First-principles data

| formula | case | theory | remark | bulk-normalized polar displacement at the slab center (component along the bulk polarization) [%] | mid-film cation–anion polar displacement (in-plane magnitude) [Å] | polar displacement of cations relative to anions at the film center, toward the positive surface [Å] |
|---|---|---|---|---|---|---|
| isolated slab with 6 metal-atom layers built from bulk ferroelectric Pca21 Hf0.5Zr0.5O2 in the (101) orientation | (1×2) slab polarized along c, alternating planes of hafnium and zirconium, 1 O²⁻ per 74 Å² cell taken from the negative face and placed on the positive face | r2SCAN+rVV10 | not checked against measurements | 114 | 0.235 | 0.230 |
| isolated slab with 4 metal-atom layers built from bulk ferroelectric Pca21 HfO2 in the (001) orientation | c as polar axis, positive polar surface functionalized with OH⁻ and negative one with H⁺, areal density 1 per 26 Å² each | r2SCAN+rVV10 | not checked against measurements | 112 | 0.027 | 0.322 |
| isolated slab with 8 metal-atom layers built from bulk ferroelectric Pca21 ZrO2 in the (111) orientation | polarization along c, H2O adsorbed on both sides, 4 per side per 46 Å² surface cell | r2SCAN+rVV10 | not checked against measurements | 71 | 0.211 | 0.059 |